Calculated properties

When the reaction ScCp3(g) + SiH4(g) → ScSi(s) + 3 CpH(g) + 1/2 H2(g) is calculated with rev-vdW-DF2 (remark: this method missed its lab check, putting depositions too far uphill), the electronic reaction energy is 1.37 eV, the reaction free energy with each gas at 1 bar (200 °C) is 0.30 eV, the reaction free energy with each gas at 1 bar (300 °C) is 0.06 eV and the reaction free energy with each gas at 1 bar (400 °C) is -0.17 eV.

When the reaction Pt(MeCp)(CH3)3(g) + 41/4 O2(g) → Pt(s) + 9 CO2(g) + 11/2 H2(g) + 5/2 H2O(g) is calculated with optB88-vdW//rev-vdW-DF2 (remark: this method missed its lab check, putting depositions too far uphill), the electronic reaction energy is -41.79 eV, the reaction free energy with each gas at 1 bar (200 °C) is -45.35 eV, the reaction free energy with each gas at 1 bar (300 °C) is -45.95 eV and the reaction free energy with each gas at 1 bar (400 °C) is -46.57 eV.

When the reaction MoO2(acac)2(g) + 1/3 H2O(g) → Mo(s) + 19/3 CO(g) + 11/3 CH4(g) (acac: acetylacetonate) is calculated with optB88-vdW//rev-vdW-DF2 (remark: this method missed its lab check, putting depositions too far uphill), the electronic reaction energy is 7.03 eV, the reaction free energy with each gas at 1 bar (200 °C) is 0.08 eV, the reaction free energy with each gas at 1 bar (300 °C) is -1.22 eV and the reaction free energy with each gas at 1 bar (400 °C) is -2.50 eV.

When the reaction Ti(C6H6)2(g) + Si2H6(g) → TiSi2(s) + C6H6(g) + 3 C2H2(g) + 3 H2(g) is calculated with RPBE//rev-vdW-DF2 (remark: this method missed its lab check, putting depositions too far uphill), the electronic reaction energy is 4.48 eV, the reaction free energy with each gas at 1 bar (200 °C) is 0.83 eV, the reaction free energy with each gas at 1 bar (300 °C) is 0.14 eV and the reaction free energy with each gas at 1 bar (400 °C) is -0.55 eV.

We ran RPBE//rev-vdW-DF2 on the process that consumes Rh(CH2CHCH2)(CO)2(g) and 8 H2O(g) and evolves 5 CO2(g) and 21/2 H2(g) per atom of solid rhodium deposited (remark: this method missed its lab check, putting depositions too far uphill) and found that its electronic reaction energy is 2.38 eV, its reaction free energy with each gas at 1 bar (200 °C) is -2.43 eV, its reaction free energy with each gas at 1 bar (300 °C) is -3.05 eV and its reaction free energy with each gas at 1 bar (400 °C) is -3.71 eV.

When the reaction Mo((CH3)3CN)2(N(CH3)2)2(g) + Si2H6(g) → MoSi2(s) + (CH3)3CNH2(g) + CH3C(CH2)CH3(g) + 2 CH3NCH2(g) + 7/2 H2(g) + 1/2 N2(g) is calculated with rev-vdW-DF2 (remark: this method missed its lab check, putting depositions too far uphill), the electronic reaction energy is 0.51 eV, the reaction free energy with each gas at 1 bar (200 °C) is -3.71 eV, the reaction free energy with each gas at 1 bar (300 °C) is -4.49 eV and the reaction free energy with each gas at 1 bar (400 °C) is -5.27 eV.

When the reaction ZrCpCl3(g) + Si2Cl6(g) + 7 H2(g) → ZrSi2(s) + 5/2 C2H4(g) + 9 HCl(g) is calculated with optB88-vdW//rev-vdW-DF2 (remark: this method missed its lab check, putting depositions too far uphill), the electronic reaction energy is 8.43 eV, the reaction free energy with each gas at 1 bar (200 °C) is 6.60 eV, the reaction free energy with each gas at 1 bar (300 °C) is 6.15 eV and the reaction free energy with each gas at 1 bar (400 °C) is 5.73 eV.

We ran rev-vdW-DF2 on the reaction Co(tmeda)Cl2(g) + 4/21 O3(g) → Co(s) + 6/7 tmeda(g) + 2/7 HCN(g) + 4/7 CO(g) + 2 HCl(g) (tmeda: tetramethylethylenediamine) (remark: this method missed its lab check, putting depositions too far uphill) and found that its electronic reaction energy is 0.63 eV, its reaction free energy with each gas at 1 bar (200 °C) is -1.43 eV, its reaction free energy with each gas at 1 bar (300 °C) is -1.79 eV and its reaction free energy with each gas at 1 bar (400 °C) is -2.16 eV.

When the reaction Co(acac)2(g) + 4 SiH3Cl(g) → CoSi2(s) + 3/2 CH3CCC(CH3)O(g) + 2 SiCl2(g) + 5/2 CO(g) + 17/2 H2(g) (acac: acetylacetonate) is calculated with optB88-vdW//rev-vdW-DF2 (remark: this method missed its lab check, putting depositions too far uphill), the electronic reaction energy is 7.80 eV, the reaction free energy with each gas at 1 bar (200 °C) is 0.39 eV, the reaction free energy with each gas at 1 bar (300 °C) is -0.93 eV and the reaction free energy with each gas at 1 bar (400 °C) is -2.26 eV.

When the reaction HfCpCl3(g) + SiH3N(CH3)2(g) → HfSi(s) + CpH(g) + CH3NCH2(g) + 3 HCl(g) is calculated with r2SCAN+rVV10//rev-vdW-DF2 (remark: this method missed its lab check, putting depositions too far uphill), the electronic reaction energy is 5.65 eV, the reaction free energy with each gas at 1 bar (200 °C) is 3.61 eV, the reaction free energy with each gas at 1 bar (300 °C) is 3.22 eV and the reaction free energy with each gas at 1 bar (400 °C) is 2.83 eV.

We ran rev-vdW-DF2 on the reaction 3 WOF4(g) + 3/2 CH3CH2I(g) → W(s) + 2 WF6(g) + 3 CO(g) + 3 H2(g) + 3/2 HI(g) (remark: this method missed its lab check, putting depositions too far uphill) and found that its electronic reaction energy is 7.13 eV, its reaction free energy with each gas at 1 bar (200 °C) is 3.29 eV, its reaction free energy with each gas at 1 bar (300 °C) is 2.67 eV and its reaction free energy with each gas at 1 bar (400 °C) is 2.04 eV.

When the reaction Ni(tmeda)Cl2(g) + 4/21 O3(g) → Ni(s) + 6/7 tmeda(g) + 2/7 HCN(g) + 4/7 CO(g) + 2 HCl(g) (tmeda: tetramethylethylenediamine) is calculated with r2SCAN+rVV10//rev-vdW-DF2 (remark: this method missed its lab check, putting depositions too far uphill), the electronic reaction energy is 1.50 eV, the reaction free energy with each gas at 1 bar (200 °C) is -0.77 eV, the reaction free energy with each gas at 1 bar (300 °C) is -1.18 eV and the reaction free energy with each gas at 1 bar (400 °C) is -1.58 eV.

We ran RPBE//rev-vdW-DF2 on the reaction Ru(EtCp)(dmpd)(g) + 29/2 O2(g) → Ru(s) + 14 CO2(g) + 9 H2(g) + H2O(g) (dmpd: 2,4-dimethylpentadienyl) (remark: this method missed its lab check, putting depositions too far uphill) and found that its electronic reaction energy is -56.34 eV, its reaction free energy with each gas at 1 bar (200 °C) is -62.23 eV, its reaction free energy with each gas at 1 bar (300 °C) is -63.20 eV and its reaction free energy with each gas at 1 bar (400 °C) is -64.20 eV.